ε-Fe3Ge was studied in r2SCAN, where its density equals 8.13 g/cm³, its energy above competing phases equals 37 meV/atom, its cohesive energy equals 4.51 eV/atom and its states at Fermi level equals 0.53 per eV per atom.

CsCl-type LuAg was studied in r2SCAN, where its density equals 10.55 g/cm³, its cohesive energy equals 3.90 eV/atom and its states at Fermi level equals 0.531 per eV per atom.

Within r2SCAN, orthorhombic Er2Cu3Si (Pmm2) is found to have a density of 8.71 g/cm³, an energy above competing phases of 47 meV/atom and a states at Fermi level of 0.51 per eV per atom.

Experimentally, Ge3N4 (phase not stated) has a density of 5.25 g/cm³ (300 K). Within r2SCAN, phenacite-type trigermanium tetranitride (spin-paired calculation) is found to have a density of 5.27 g/cm³ and a cohesive energy of 4.56 eV/atom.

Within r2SCAN, BaGaGe (P-6m2) is found to have a density of 5.59 g/cm³, an energy above competing phases of 9 meV/atom, a cohesive energy of 3.56 eV/atom and a states at Fermi level of 0.42 per eV per atom.

Within r2SCAN, tetragonal La4Zn2O (I4/mmm) is found to have a density of 6.18 g/cm³, an energy above competing phases of 40 meV/atom, a cohesive energy of 4.11 eV/atom and a states at Fermi level of 0.41 per eV per atom.

Within r2SCAN, tetragonal Ba8Ca3Nb5O24 (I4/mmm) is found to have a density of 5.74 g/cm³, an energy above competing phases of 36 meV/atom, a cohesive energy of 6.24 eV/atom and a states at Fermi level of 0.24 per eV per atom.

Within r2SCAN, Ag8H (Fm-3m) (no spin) is found to have a density of 10.11 g/cm³, a cohesive energy of 2.72 eV/atom and a states at Fermi level of 0.25 per eV per atom.

Within r2SCAN, monoclinic Co3Pt7 (C2/m) is found to have a density of 17.98 g/cm³, an energy above competing phases of 24 meV/atom, a cohesive energy of 5.52 eV/atom and a states at Fermi level of 0.84 per eV per atom.

Experimentally, AgAlS2 (I-42d) has a density of 3.94 g/cm³ (chalcopyrite). chalcopyrite silver aluminum disulfide was studied in r²SCAN+rVV10, where its density equals 3.94 g/cm³, its energy above competing phases equals -61 meV/atom and its cohesive energy equals 4.17 eV/atom.

orthorhombic BaPt2Al (Pnma) was studied in r2SCAN, where its density equals 10.57 g/cm³, its energy above competing phases equals 151 meV/atom, its cohesive energy equals 5.09 eV/atom and its states at Fermi level equals 0.35 per eV per atom.

tetragonal Zn4BeS5 (I-4m2) was studied in r2SCAN, where its density equals 3.87 g/cm³, its energy above competing phases equals 21 meV/atom and its cohesive energy equals 3.44 eV/atom.

tetragonal Rb2GeTe5 (I4/mcm) was studied in r2SCAN, where its density equals 4.92 g/cm³, its energy above competing phases equals 14 meV/atom and its cohesive energy equals 2.68 eV/atom.

cubic HfZr3BN3 (Pm-3m) was studied in r²SCAN+rVV10, where its density equals 8.44 g/cm³, its energy above competing phases equals 47 meV/atom, its cohesive energy equals 7.38 eV/atom and its states at Fermi level equals 0.29 per eV per atom.

Within r2SCAN, hexagonal TiAuAl (P6_3/mmc) is found to have a density of 9.15 g/cm³, an energy above competing phases of -34 meV/atom and a states at Fermi level of 0.58 per eV per atom.

RbMo3Te3 (P63/m) was studied in r2SCAN, where its density equals 6.26 g/cm³, its energy above competing phases equals -77 meV/atom and its cohesive energy equals 4.10 eV/atom.